(0001)-oriented β-Si$_3$N$_4$ with 6.0 NH$_2$ and 6.0 NH surface species per nm², band of the antisymmetric N-H stretch of NH2 bonded to Hf and Si (mixed with the N-H stretch of weakly hydrogen-bonded NH bonded to two Si; one mode per cell) at the reacting site after the step N-H* + Hf(NMe2)4 → N-Hf(NMe2)3* + HNMe2, 1.5 nm² supercell by rev-vdW-DF2 (remark: such values missed their lab check in r2SCAN+rVV10; the product may have lower forms) -> harmonic wavenumber 3419 cm-1
otherwise clean silicon (001)-(2×1) surface, reaction Cl* + H* → HCl(g) (recombinative desorption) at the two atoms of one dimer (Si-Cl and Si-H), surface cell area 2.36 nm² by r2SCAN+rVV10 (remark: not checked against measurements) -> reaction energy (to the separated products) 2.92 eV
SiH2I2 adsorbed on amorphous SiO2 with 4.1 OH per nm², coverage 0.69 per nm², intact by RPBE-D3//r2SCAN+rVV10 (remark: the same calculation in r2SCAN+rVV10 missed its lab check; one small patch, and a learned potential made the glass; the surface is metastable, as it has a lower form) -> adsorption energy (negative if bound) -0.71 eV
Ru(PF$_2$)$_2$/Ru(0001) adsorption system by rev-vdW-DF2 -> net Bader charge on the adsorbate -0.24 e, work function change on adsorption (one adsorbate per 1.02 nm²) 0.19 eV, highest harmonic wavenumber of the adsorbate 753 cm-1
InGaZnO$_4$ (amorphous), Ga atom (bonded to 4 O; 2.75 Å from the defect) at interstitial H (charge -1; as a hydroxyl; nearest metals Ga at 2.4 Å, In at 2.6 Å, Ga at 2.7 Å, Zn at 2.8 Å and In at 3.3 Å) by HSE06 on r2SCAN geometries (remark: such values missed their lab check; a learned potential made the glass; it may ionize in a larger cell; metals trap two of the electrons, and in HSE06 such forms are almost never as stable as charge +1) -> quadrupole coupling C_Q of ⁷¹Ga -17.1 MHz
Mo(110) (clean surface), tricarbonyl(trimethylenemethane)ruthenium adsorbed on a full inhibitor layer of acetylacetone (enol) (bound by Hacac → C5H7O2* + ½ H2; 3.3 per nm²), 1.54 nm² surface unit cell by optB88-vdW//r2SCAN+rVV10 (remark: not checked against measurements) -> molecular adsorption energy (negative if bound) -0.66 eV
monolayer GeS in the SnS structure, uniaxial strain ε = +4% (zigzag), other in-plane axis fixed, optimized from a polar initial guess by HSE06 on r2SCAN+rVV10 geometries (remark: not checked against measurements) -> calculated band gap 2.6 eV
InN (P63mc), Be on In's site at the I2 stacking fault on (0001), charge -1 by PBEsol on r2SCAN geometries (remark: not checked against measurements) -> segregation energy (on the site nearest the fault plane, negative if bound, from the side of the polar fault on which the guest's energy is lower) 0.112 eV, segregation energy (on the lowest site near the fault, negative if bound, from the side of the polar fault on which the guest's energy is lower) 0.017 eV
monoclinic hafnia, substitutional nickel on the hafnium site (Ni$_{Hf}$), total magnetization (μB): 2 for q = -2, 1 for q = -3 by HISS (remark: a lower electronic state was found; one vibration describes it poorly; such values missed their lab check) -> Huang Rhys factor (charge -2, from the geometry of charge -3) 58, effective phonon energy (charge -2, along the -2/-3 configuration coordinate) 25 meV, Huang Rhys factor (charge -3, from the geometry of charge -2) 70, effective phonon energy (charge -3, along the -2/-3 configuration coordinate) 18 meV
Li–Tc pair (neutral atoms, isolated), minimum-energy electronic state among those found by scalar-relativistic r2SCAN -> highest occupied orbital energy (0.35 Å apart) -3.81 eV, highest occupied orbital energy (0.4 Å apart) -3.40 eV, highest occupied orbital energy (0.45 Å apart) -5.01 eV, highest occupied orbital energy (0.5 Å apart) -5.12 eV, highest occupied orbital energy (0.6 Å apart) -5.30 eV, highest occupied orbital energy (0.7 Å apart) -5.28 eV
gas-phase dissociation SiCpH2⁺ → SiH2⁺ + Cp by ωB97M-V//ωB97X-D3(BJ) (remark: not checked against measurements) -> dissociation energy at 0 K 4.95 eV
ruthenium aluminide (RuAl) (#221), antisite aluminum on the ruthenium sublattice (Al$_{Ru}$) by RPBE + defect scattering theory (remark: not checked against measurements) -> residual resistivity in the dilute limit 7.25 μΩ cm per at.%
a-InGaO (In:Ga = 3:1), O atom (bonded to 2 In and 2 Ga; to 3 In and 1 Ga without the defect; 2.39 Å from the defect) at interstitial H (charge -1; as H on metal; nearest metals In at 1.7 Å, Ga at 2.3 Å, In at 3.0 Å, Ga at 3.2 Å and Ga at 3.2 Å) by r2SCAN meta-GGA (remark: such values missed their lab check; a learned potential made the glass; the structure isn't a minimum in HSE06; usually not the lowest form at this charge; includes a lasting rearrangement of the glass) -> quadrupole coupling C_Q of ¹⁷O -1.99 MHz, field-gradient asymmetry η 0.55
amorphous indium gallium zinc oxide with an atomic ratio of In:Ga:Zn = 3:1:1, O atom (bonded to 3 In and 1 Zn; 3.29 Å from the defect) at an O vacancy (charge 0; the missing O was bonded to 2 In and 2 Zn; nearest metals In at 1.8 Å, Zn at 2.0 Å, Zn at 2.1 Å, In at 2.4 Å and Zn at 3.2 Å) by HSE06 on r2SCAN geometries (remark: such values missed their lab check; a learned potential made the glass) -> quadrupole coupling C_Q of ¹⁷O -2.40 MHz
amorphous Al$_2$O$_3$ with 7.2 OH/nm², reaction C2H3O2* + H2 → AcOH + H* at a full inhibitor layer of acetic acid (bound by AcOH + OH* → C2H3O2* + H2O; 5.4 per nm²), lateral cell area 1.11 nm², under 10 Pa of gas by transition-state theory on optB88-vdW//r2SCAN+rVV10 (remark: r2SCAN+rVV10 missed its lab check on layers' densities and losses; one patch of a glass that a learned potential made; the reference surface relaxed to a lower form; the slab has a lower form) -> Arrhenius activation energy of the reaction from the adsorbed state (250 °C) 1.42 eV, log10 of the rate constant of the reaction from the adsorbed state in s⁻¹ (250 °C) -3.4, Arrhenius activation energy of desorption of the gaseous product (250 °C) 0.58 eV, log10 of the rate constant of desorption of the gaseous product in s⁻¹ (250 °C) 12.5, log10 of the reaction probability per collision (250 °C) -16.9
reaction Mo(s) + MoO2I2(g) → MoI2(s) + MoO2(s) by rev-vdW-DF2 (remark: this method missed its lab check, putting depositions too far uphill) -> electronic reaction energy -2.69 eV, reaction free energy with each gas at 1 bar (200 °C) -1.48 eV, reaction free energy with each gas at 1 bar (300 °C) -1.24 eV, reaction free energy with each gas at 1 bar (400 °C) -1.01 eV